{"compound": "the reaction Ti(N(CH3)2)4* → Ti(CH3NCH2)(N(CH3)2)3* + H* on Al-terminated γ-TiAl(110)", "method": "rev-vdW-DF2", "remark": "this method missed its lab check; DFT didn't follow the whole path", "activation barrier from the adsorbed reactant [eV]": 1.19, "energy of the transition state relative to the gas-phase reactant [eV]": -0.39}
{"compound": "amorphous InGaZnO4", "system": "O atom (bonded to 2 In and 1 Ga; 3.49 Å from the defect) at interstitial H (charge +1; as a hydroxyl; nearest metals Zn at 2.5 Å, Zn at 2.5 Å, In at 2.6 Å, In at 2.8 Å and In at 3.1 Å)", "method": "HSE06 on r²SCAN geometries", "remark": "such values missed their lab check; a learned potential made the glass; includes a lasting rearrangement of the glass", "quadrupole coupling C_Q of ¹⁷O [MHz]": 6.37}
{"compound": "gaseous WCl4(OH)", "system": "name: tetrachloro(hydroxo)tungsten", "method": "ωB97X-D3(BJ)", "largest Cl-W-O angle [degrees]": 123}
{"compound": "α-cristobalite SiO2(101) with 4.9 Q³ silanols/nm²", "system": "C atom (in C2H7HfO3; bonded to 3 H and O; one of 2 alike) of the adsorbed product of the step O-Hf(OMe)3* + H2O → O-Hf(OH)(OMe)2* + MeOH (earlier: Hf(OMe)4 monomer binds at O-H and loses OMe as MeOH), adsorption density 0.61 nm⁻²", "method": "r²SCAN ΔSCF on r²SCAN+rVV10 geometries", "remark": "its lab check passed, but had no case like this; the product may have lower forms", "core-level C 1s binding energy (from the vacuum level of the adsorbate-free surface, calibrated to one measured line) [eV]": 291.91}
{"compound": "baddeleyite-type hafnium dioxide", "system": "C_O-N_O complex, charge +1, at a 3-fold site of O, C1 symmetry, atom: the defect's N, with 1 C and 3 Hf as neighbours", "method": "r²SCAN", "on-site force constant (stiffest axis, with all other atoms held) [eV/Å²]": 51.1, "on-site force constant (middle axis, with all other atoms held) [eV/Å²]": 17.0, "on-site force constant (softest axis, with all other atoms held) [eV/Å²]": 8.07}
{"compound": "amorphous Ga-Zn mixed oxide with a molar Ga-to-Zn ratio of 1:1", "system": "O vacancy holding two H (charge +1; as H2; the missing O was bonded to 2 Ga and 2 Zn; nearest metals Ga at 1.9 Å, Zn at 2.4 Å, Zn at 3.0 Å, Zn at 3.0 Å and Ga at 3.1 Å)", "method": "HSE06 on r²SCAN geometries", "remark": "not checked against measurements; a learned potential made the glass; this form is never the stable one in HSE06", "standard deviation of the whole ESR pattern from In, Ga and H hyperfine splittings [mT]": 56.5, "standard deviation of the whole ESR pattern from In, Ga and H hyperfine splittings (without the nucleus that adds most) [mT]": 10.6, "participation ratio of the spin (as a share of a cell of about 160 atoms)": 0.040}
{"compound": "Si DB backed by three O atoms near the Si(110)/SiO2 interface", "system": "4.3 Å into the amorphous SiO2 from interface 2, total charge 0, reaction: Si• + H2 → Si-H + H", "method": "HSE06", "remark": "one path at one site in one model; the reactants have a lower arrangement; this method missed its lab check", "energy of the initial state relative to the neutral dangling bond alone and H2 in the gas [eV]": 0.38}
{"compound": "the gas-phase reaction CoCp(CO)2 → Co(CO)2 + Cp", "method": "ωB97M-V//PBE0-D3(BJ)", "remark": "not checked against measurements; unsure, as CCSD(T) disagrees", "bond dissociation enthalpy at 298 K [kJ/mol]": 325.6, "Gibbs energy of reaction at 298 K and 1 bar [kJ/mol]": 268, "Gibbs energy of reaction at 500 K and 1 bar [kJ/mol]": 230, "Gibbs energy of reaction at 700 K and 1 bar [kJ/mol]": 191}
{"compound": "orthorhombic NiAl3", "space_group": "Pnma", "system": "point defect V_Ni", "method": "RPBE + transition-state theory with r²SCAN vibrations", "remark": "the same calculation in r2SCAN missed its lab check on diffusion in compounds", "log10 of the defect's own diffusion coefficient in cm²/s at 300 °C (along b)": -18.7}
{"compound": "single Na atom on S-deficient freestanding monolayer 1H-WS2, two neighbouring S atoms removed from the top surface", "method": "rev-vdW-DF2 on r²SCAN+rVV10 geometries", "remark": "the same calculation in r2SCAN+rVV10 missed its lab check", "binding energy (at its deepest site, against the free atom, positive if bound) [eV]": 1.98, "energy relative to the free atom (at the transition state for passing through) [eV]": 5.49, "energy relative to an adatom on the pristine sheet (at its deepest site) [eV]": -1.22, "energy relative to an adatom on the pristine sheet (at the transition state for passing through) [eV]": 6.24}
{"compound": "an isolated pair of neutral He and Li atoms", "system": "lowest electronic state found, classical scattering by the repulsive part of the potential, by centre-of-mass energy", "method": "scalar-relativistic PBE0", "remark": "not checked against measurements", "momentum-transfer cross section (at 100 eV) [Å²]": 0.463, "momentum-transfer cross section (at 300 eV) [Å²]": 0.137, "momentum-transfer cross section (at 1000 eV) [Å²]": 0.0290}
{"compound": "the aqueous cleavage of the Si-O bond of Si(OH)-O at a corner of the prism Si6O9, on the edge between its two triangles, whose other corners bear H (a cluster model of SiO2) by HF2⁻", "system": "3 further explicit waters, etchant at 1 mol/L, associative path", "method": "LC-ωPBE-D3(BJ)/SMD//B3LYP-D4", "remark": "this method missed its lab check; the change with temperature is unreliable", "log10 of the Eyring rate per bond in s⁻¹ (80 °C, 1 mol/L of etchant)": 1.5}
{"compound": "silicon on the gallium site with added hydrogen near the interface of a-HfO2 on a-InGa3Zn2O8", "system": "3.0 Å from interface 1 on the amorphous InGa3Zn2O8 side", "method": "HSE06", "remark": "one site in one model; not checked against measurements", "binding energy (positive if bound) relative to interstitial H 4.9 Å into the amorphous InGa3Zn2O8 (Fermi level at the VBM of amorphous InGa3Zn2O8) [eV]": -0.06, "binding energy (positive if bound) relative to interstitial H 4.9 Å into the amorphous InGa3Zn2O8 (Fermi level at mid-gap of amorphous InGa3Zn2O8) [eV]": -0.06, "binding energy (positive if bound) relative to interstitial H 4.9 Å into the amorphous InGa3Zn2O8 (Fermi level at the CBM of amorphous InGa3Zn2O8) [eV]": -0.06}
{"compound": "gas-phase dissociative ionization e⁻ + MoCl2(OEt) → MoCl2⁺ + OEt + 2 e⁻", "method": "r²SCAN-D4//ωB97X-D3(BJ)", "remark": "not checked against measurements; a structure keeps a stray imaginary mode", "thermochemical threshold energy at 0 K [eV]": 12.31}
{"compound": "isolated neutral Ru–Bi diatomic system", "system": "lowest-energy electronic solution found, classical scattering integral over the repulsive part of the pair potential, energy as ECM", "method": "scalar-relativistic MP2", "remark": "not checked against measurements; less sure, as one determinant describes the pair poorly; far from CCSD(T), as second order isn't enough", "momentum-transfer cross section (at 100 eV) [Å²]": 5.75, "momentum-transfer cross section (at 300 eV) [Å²]": 3.77}
{"compound": "anion dissociation (GeHBr3⁻ → GeHBr2⁻ + Br, gas phase)", "method": "ωB97M-V//ωB97X-D3(BJ)", "remark": "not checked against measurements", "dissociation energy at 0 K [eV]": 1.77}